Calculated properties

[HSEsol] monoclinic O5 Ta1 V1 in P2_1/m, under uniaxial strain of -1% in the [100] direction (remark: doubtful: the cell's symmetry or starting geometry may have kept it from a lower structure): theoretical smallest valence-to-conduction band gap at the same k-point = 3.089 eV